Calculated properties

Ti(N(CH3)2)Cl adsorbed on Al-terminated Al3Ti(110); rev-vdW-DF2 (remark: this method missed its lab check; the program warned about an electronic state); formation energy (against Ti(s), CH4(g), NH3(g), HCl(g) and H2(g)) -1.22 eV
one Cl atom replacing one O atom in a-Ga2O3, O site originally coordinated by three Ga at 1.83, 1.91 and 1.92 Å, Fermi level at the CBM, relative to ½Cl2 and ½O2; HISS (remark: a learned potential made the glass; not checked against measurements; one site in one model; the ion has left its site, so it's more like an interstitial near a neutral vacancy); formation energy (charge -1) 2.80 eV
interstitial H near the interface of Hf0.5Zr0.5O2/SiO2 on Si(001), 1.0 Å into the Si from interface 1, the upper (001) face of Si against SiO2, bonded to 2 Si at charge +1, bonded to 1 Si at charge -1, Fermi level at the VBM of Si, against H2 molecules; HSE06 (remark: one site in one model; a lower state of another sort isn't counted; not checked against measurements); formation energy (charge 0) 1.61 eV
Ti(HN(CH3)2)(NH2)Cp adsorbed on N/Ti-terminated TiN(100); rev-vdW-DF2 (remark: this method missed its lab check); formation energy (against Ti(s), CH4(g), NH3(g) and H2(g)) 4.45 eV
CF3CCHC(CF3)O adsorbed on Al-terminated θ-CuAl2(001); optB88-vdW//rev-vdW-DF2 (remark: the same calculation in rev-vdW-DF2 missed its lab check; the surface itself rearranges; some starts fell apart, so it may be short-lived); formation energy (against H2O(g), CH4(g), HF(g) and H2(g)) 6.63 eV
O interstitial in amorphous In-Ga-Zn-O (In:Ga:Zn = 5:1:3), at a site where it rests at charge 0 as a peroxide ion, with O bonded to Zn at 2.02 Å, Zn at 2.10 Å, In at 2.23 Å, and O bonded to Zn at 2.00 Å, In at 2.31 Å, Fermi level at the conduction band minimum, against ½O2; DD-PBE0 (remark: a learned potential made the glass; not checked against measurements, and a related check on crystals missed; one site in one model); formation energy (charge 0) 0.68 eV; formation energy (charge -2) -1.67 eV
AlI2 on the Al/Rh-terminated (110) surface of RhAl; rev-vdW-DF2 (remark: this method missed its lab check; a pose with a barely broken bond is lower; some starts fell apart, so it may be short-lived); formation energy (against Al(s), HI(g) and H2(g)) -4.06 eV
CH2OH adsorbate on NbSi2(10-12), Si-terminated; r2SCAN+rVV10//rev-vdW-DF2 (remark: the same calculation in rev-vdW-DF2 missed its lab check); formation energy (against CH4(g), H2O(g) and H2(g)) 0.65 eV
CHNH adsorbed on Si-terminated ZrSi2(021) (axes c < a < b); RPBE//rev-vdW-DF2 (remark: the same calculation in rev-vdW-DF2 missed its lab check); formation energy (against CH4(g), NH3(g) and H2(g)) 1.64 eV
molybdenum (space group Im-3m), interstitial Mo (Mo_i), near-⟨22-1⟩ Mo-Mo split interstitial on the Mo site; r2SCAN (remark: not checked against measurements); formation energy 7.74 eV
SiBrN(CH3)2 adsorbate on Mo3Si(110), Si-terminated; optB88-vdW//rev-vdW-DF2 (remark: the same calculation in rev-vdW-DF2 missed its lab check); formation energy (against CH4(g), NH3(g), SiH4(g), HBr(g) and H2(g)) -0.93 eV
cyclo[C(CC)CCCCHCH] adsorbed on Ru(10-11); r2SCAN+rVV10//rev-vdW-DF2 (remark: the same calculation in rev-vdW-DF2 missed its lab check); formation energy (against CH4(g) and H2(g)) 10.05 eV
BHOC(CF3)(CHC(CF3)(O))* on Ir(111); RPBE//rev-vdW-DF2 (remark: the same calculation in rev-vdW-DF2 missed its lab check; some starts fell apart, so it may be short-lived); formation energy (against BH3(g), H2O(g), CH4(g), HF(g) and H2(g)) 10.15 eV
NH2 on Ni(111); r2SCAN+rVV10//rev-vdW-DF2 (remark: the same calculation in rev-vdW-DF2 missed its lab check); formation energy (against NH3(g) and H2(g)) -0.50 eV
+2 charged peroxide defect (self-trapped holes) in amorphous indium gallium zinc oxide (In:Ga:Zn = 2:1:1), average for sites at the top of the valence band, Fermi energy at the bottom of the conduction band, relative to the film without the defect; HSE06 (remark: a learned potential made the glass; not checked against measurements, and a related check on crystals missed); formation energy (charge +2) 2.76 eV
atomic Al adsorbed on Al/Ir-terminated IrAl(110); optB88-vdW//rev-vdW-DF2 (remark: the same calculation in rev-vdW-DF2 missed its lab check); formation energy (against Al(s)) -0.91 eV
one added water molecule (whole or as two hydroxyls) in amorphous In-Ga-Zn oxide (In:Ga:Zn = 1:1:2), at a site beside a void where it rests at charge 0 as two hydroxyls, with O bonded to Ga at 1.89 Å, Zn at 2.05 Å, and O bonded to Ga at 1.91 Å, In at 2.11 Å, Fermi level at the conduction band minimum, against water vapour; DD-PBE0 (remark: a learned potential made the glass; not checked against measurements, and a related check on crystals missed; without dispersion; one site in one model); formation energy (charge 0) -1.16 eV
Ta(CH3O)4* on the N-terminated ε-TaN(10-11) surface; r2SCAN+rVV10//rev-vdW-DF2 (remark: the same calculation in rev-vdW-DF2 missed its lab check); formation energy (against Ta(s), CH4(g), H2O(g) and H2(g)) -2.93 eV
an O vacancy near the interface of amorphous SiO2 on amorphous InGaZnO4 (model 2), 2.1 Å into the amorphous InGaZnO4 from interface 2, at a site bonded to 1 Ga + 2 In + 1 Zn, Fermi level at the VBM of amorphous InGaZnO4, against O2 molecules; HSE06 (remark: one site in one model; not checked against measurements); formation energy (charge 0) 4.34 eV
Ru(CO)2 on the Ru/Si-terminated CsCl-type RuSi(110) surface; RPBE//rev-vdW-DF2 (remark: the same calculation in rev-vdW-DF2 missed its lab check); formation energy (against Ru(s), CH4(g), H2O(g) and H2(g)) 3.70 eV
substitutional F on the O site in amorphous In-Zn-O (In:Zn = 5:1), where the host O had bonds of 1.93 Å to Zn and 2.10 and 2.14 Å to In, Fermi level at the bottom of the conduction band, with respect to 1/2 F2 and 1/2 O2; HSE06 (remark: a learned potential made the glass; not checked against measurements; one site in one model; the ion has left its site, so it's more like an interstitial near a neutral vacancy; includes a lasting rearrangement of the glass); formation energy (charge -1) 0.45 eV
CHCHCHC(CH)CHC adsorbed on Rh(111) precovered with 3.0 I per nm², 1.01 nm² cell; RPBE//rev-vdW-DF2 (remark: the same calculation in rev-vdW-DF2 missed its lab check on clean surfaces); formation energy (against CH4(g) and H2(g)) 10.34 eV; change in adsorption energy from the clean surface (positive if weaker) 0.97 eV
CHC/CoSi(100) adsorption system (Co/Si-terminated, precovered with 15.4 Si atoms nm⁻²), simulation cell of 1.17 nm² in the surface plane; optB88-vdW//rev-vdW-DF2 (remark: the same calculation in rev-vdW-DF2 missed its lab check on clean surfaces; the surface itself rearranges); formation energy (against CH4(g) and H2(g)) 2.57 eV; change in adsorption energy from the clean surface (positive if weaker) -0.65 eV
C_Si near the interface of SiO2 with the polar (0001) and (000-1) faces of 4H-SiC, 3.8 Å into the 4H-SiC from interface 2, the C face, (000-1), of 4H-SiC against SiO2, at a site bonded to 4 C, Fermi level at the VBM of 4H-SiC, against graphite and Si; r2SCAN (remark: one site in one model; not checked against measurements); formation energy (charge 0) 3.97 eV
Ni(Me-amd) adsorbed on Al/Ni-terminated NiAl(110), Me-amd: N,N'-dimethylacetamidinate; RPBE//rev-vdW-DF2 (remark: the same calculation in rev-vdW-DF2 missed its lab check); formation energy (against Ni(s), CH4(g), NH3(g) and H2(g)) 5.55 eV
Si vacancy (V_Si) near the interface of a coherent Si0.75Ge0.25 film on Si(001), 3.4 Å into the Si from interface 1, at a site bonded to 4 Si, Fermi level at the VBM of Si0.75Ge0.25, against Si; r2SCAN (remark: one site in one model; not checked against measurements); formation energy (charge +2) 4.44 eV; formation energy (charge +1) 4.18 eV; formation energy (charge -1) 4.29 eV; formation energy (charge -2) 4.69 eV
fluorine interstitial defect in a-In-Ga-O, In/Ga = 2/1, fluoride site at q = -1, bond lengths F–Ga 2.05 Å, F–In 2.17 and 2.59 Å, Fermi level at the CBM, relative to ½F2; HSE06 (relaxed in HSE06) (remark: a learned potential made the glass; not checked against measurements; one site in one model); formation energy (charge -1) -2.63 eV
Ti(CH3CH(CH2)CH3)CpCl2 adsorbed on Al-terminated γ-TiAl(110); rev-vdW-DF2 (remark: this method missed its lab check); formation energy (against Ti(s), CH4(g), HCl(g) and H2(g)) 3.69 eV
CH2ICH on W(110); RPBE//rev-vdW-DF2 (remark: the same calculation in rev-vdW-DF2 missed its lab check; some starts fell apart, so it may be short-lived); formation energy (against CH4(g), HI(g) and H2(g)) 1.78 eV
CH3CCHCCH3 adsorbate on RuAl(100), Al-terminated; r2SCAN+rVV10//rev-vdW-DF2 (remark: the same calculation in rev-vdW-DF2 missed its lab check); formation energy (against CH4(g) and H2(g)) 5.36 eV
Mo(CH3C(CH2)(CH3)N) adsorbed on Si-terminated hexagonal MoSi2(10-11); optB88-vdW//rev-vdW-DF2 (remark: the same calculation in rev-vdW-DF2 missed its lab check); formation energy (against Mo(s), CH4(g), NH3(g) and H2(g)) 2.56 eV
F interstitial in amorphous In-Ga-Zn-O (In:Ga:Zn = 2:3:1), mean over sites, EF = E_CBM, vs. ½F2; r2SCAN (remark: a learned potential made the glass; not checked against measurements); formation energy (charge -1) -3.23 eV